LAK on r²SCAN geometries predicts that an O atom (bonded to 4 Zn; 3.74 Å from the defect) at an O vacancy holding two H (charge +2; as one H on metal and a hydroxyl; the missing O was bonded to 1 Ga and 3 Zn; nearest metals Ga at 1.7 Å, Zn at 2.0 Å, Zn at 2.1 Å, Zn at 2.4 Å and Ga at 3.3 Å) in a-In–Ga–Zn–O with cation ratio In:Ga:Zn = 1:3:6 (remark: such values missed their lab check; a learned potential made the glass; includes a lasting rearrangement of the glass; the sign means little, as η is near 1) has a ¹⁷O C_Q of -2.35 MHz.
ωB97M-V//ωB97X-D3(BJ) gives gaseous Mo(CO)4(CNMe) (name: tetracarbonyl(methyl isocyanide)molybdenum) a cation energy change on optimisation from the neutral molecule's geometry of -0.28 eV and a change in anion energy upon geometry optimization from the neutral structure of -0.19 eV.
PBEsol + Landauer transport predicts that the fcc Ag(111) / fcc Rh(111) interface (bottom layer named first, 13:16 surface-cell coincidence, residual strain ≤ 1.4%, close-packed rows at 14° to those of the preceding crystal) (remark: the same calculation in r2SCAN missed its lab check; an idealized interface) has an ASR (area-specific resistance) of 0.575 fΩ m², a mean electron reflection probability for incidence from the lower Ag of 16.1 %, an average probability that an electron coming from the upper Rh is reflected of 67.4 % and a G/A (Landauer) of 0.7252 ×10¹⁵ S/m².
LAK on r²SCAN geometries gives an O atom (bonded to 2 In and 1 Ga; 2.74 Å from the defect) at interstitial H (charge +1; as a hydroxyl; nearest metals In at 2.5 Å, Ga at 2.5 Å, Zn at 2.5 Å, In at 2.5 Å and In at 3.0 Å) in a-InGaZnO4 (remark: such values missed their lab check; a learned potential made the glass; the sign means little, as η is near 1) a ¹⁷O C_Q of -3.40 MHz.
r²SCAN+rVV10 predicts that the (21-30) 180° domain wall in wurtzite GaP (IDB* with kinks 2.5 u.c. apart, migration step = shift of the existing kinks, +3% biaxial strain ⊥ c) has a Ga mean bond length (domain interior) of 2.394 angstrom, an average bond length of Ga at the domain wall of 2.392 angstrom and a mean Ga bond length at the transition state for domain-wall motion of 2.388 angstrom.
transition-state theory on rev-vdW-DF2//r²SCAN+rVV10 predicts that the reaction MoO2Cl2 → MoO2Cl* + Cl* at a full inhibitor layer of butylamine (bound by BuNH2 → C4H10N* + ½ H2; 5.6 per nm²) on clean (100)-oriented TiN surface (1.78 nm² surface unit cell, gas-phase pressure of 10 Pa) (remark: not checked against measurements; from a constrained structure, not a true saddle; the inhibitors move aside, over an unknown barrier; the rate leaves out the wait in a deeper state, so may be far too fast; the top may be a constrained point on the way into the layer; with estimated vibrations) has a lg(r_net / s⁻¹) per site, competing pathways excluded, T = 250 °C of -3.4, a lg(r_net / s⁻¹) per site, competing pathways excluded, T = 400 °C of -2.7 and a lg(r_net / s⁻¹) per site, competing pathways excluded, T = 550 °C of -2.3.
DD-r²SCAN gives the (v_O + S_O) complex in α-quartz silicon(IV) oxide (space group P3_221) (N↑ − N↓ equivalent to 1 μB at q = -1 and 0 μB at q = -2, higher-lying local minimum at q = -1) (remark: the same atoms are lower as another defect; it has rearranged away from the named sites) a generalised configuration coordinate offset ΔQ between the -1 and -2 charge states of 11.06 amu^½ Å and a largest shift in atomic position between the relaxed -1 and -2 charge states of 1.03 angstrom.
PBEsol + Boltzmann transport with a constant relaxation time gives LaIrGe3 (space group I4mm) (at the r2SCAN equilibrium geometry) (remark: the same calculation in r2SCAN missed its lab check on Hall coefficients for a constant mean free path) a weak-field ordinary Hall coefficient at 295 K with the magnetic field along the a axis of 3.55 ×10⁻¹⁰ m³/C, an initial slope dρ_H/dB of the ordinary Hall resistivity at 295 K for B ∥ c (negative if electron-like) of 3.99 ×10⁻¹⁰ m³/C and an ordinary Hall coefficient R_0 in the weak-field limit at 295 K, averaged over directions (negative for electron-like carriers) of 3.70 ×10⁻¹⁰ m³/C.
optB88-vdW//rev-vdW-DF2 gives the surface reaction SiHOC(CH3)(CHC(CH3)(O))_ads → acac_ads + SiH_ads on Mo(321) (acac: acetylacetonate) (remark: not checked against measurements) an energy of reaction with all species adsorbed separately of -0.65 eV.
HISS gives N_Al in wurtzite aluminium nitride (overall spin moment 0 μB when the defect charge is +2, 1 μB when it is +1) (remark: a lower electronic state was found; such values missed their lab check) a vertical transition energy for radiative electron capture, initial charge state +2 of 1.86 eV, a vertical absorption energy for exciting an electron from the defect at charge +1 to the conduction band of 6.34 eV, a vertical luminescence energy for valence-band hole capture, initial defect charge +1 of 0.28 eV and an E_opt (vertical), hole photoionization to the valence band from charge +2 of 4.76 eV.
r²SCAN+rVV10//rev-vdW-DF2 gives the reaction ring-C6* → chain-C6* on Al/Co-terminated CoAl(110) (chain-C6: a chain of bare carbon atoms, ring-C6: a ring of bare carbon atoms) (remark: the same calculation in rev-vdW-DF2 missed its lab check; the slab's lower magnetic state isn't used) an energy barrier for the surface reaction from the adsorbed initial state of 0.95 eV.
r²SCAN+rVV10 gives a 5-atom platinum nucleus on the clean TaC(100) surface (unreacted adsorbed state) (remark: this method missed its lab check; a larger cell may hold a lower, longer shape) an energy of the heaped or upright form less the flat-lying form of -0.28 eV.
transition-state theory on PBE0-D3(BJ) gives the gas-phase reaction AlMe3 + H2S → AlMe2(SH) + CH4 (remark: not checked against measurements; the barrier from the reactants' complex may be much higher) a log10 of the rate per molecule in s⁻¹ at a co-reactant partial pressure of 100 Pa and 200 °C of 2.2, a log10 of the rate per molecule in s⁻¹ at a co-reactant partial pressure of 100 Pa and 300 °C of 2.4 and a log10 of the rate per molecule in s⁻¹ at a co-reactant partial pressure of 100 Pa and 400 °C of 2.5.
DFT-r2SCAN predicts that F-doped ZnO (P63mc, 1.39% of O sites substituted, 5.9×10²⁰ cm⁻³) (neutral dopants in a periodic supercell, undoped r2SCAN lattice parameters, without SOC) (remark: the same calculation in HSE06 missed its lab check) has a Fermi level position above the VBM of 2.068 eV, an optical band gap widening of 0.923 eV, an optical effective mass of electrons m*_opt of 0.398 mₑ and an unscreened plasma frequency of 1.43 eV.
r²SCAN+rVV10 gives antipolar orthorhombic (Pbca) Hf0.5Zr0.5O2 with La on 6.25% of the cation sites and compensating vacancies on 1.56% of the O sites (clamped to the polar phase's (111) plane at +1% biaxial strain, in its own lowest orientation, one quasi-random Hf15Zr15La2O63 cell) an ECN of O of 3.3 and an average bond length of O of 2.150 angstrom.
DFT-PBEsol gives O diffusing interstitially in β-carborundum (path: the lowest for long-range travel, charge 0) (remark: depends on the cell's size; not checked against measurements) an activation barrier for hopping of 2.60 eV, a migration volume (positive if pressure raises the barrier) of 0.5 Å^3, a biaxial strain sensitivity of the activation energy for migration, (001) plane, tension positive, signed minimum over orientations of -35 meV/%, a rate of change of the diffusion barrier with equibiaxial tensile strain in the (001) plane, highest value over orientations of 42 meV/%, a smallest signed change in migration barrier per unit tensile strain over all orientations, uniaxial stress along [110] of -57 meV/% and a highest change in migration barrier per unit tensile strain over all orientations, uniaxial stress along [110] of 102 meV/%.